{"compound": "monoclinic Sr₂PbBaHF₇", "space_group": "Pm", "method": "LAK", "remark": "doubtful: it includes the strain energy of another functional's geometry", "alloy formation enthalpy from the Amm2 parent compounds Sr₃BaHF₇ and Pb₃BaHF₇ [meV/atom]": -9.661}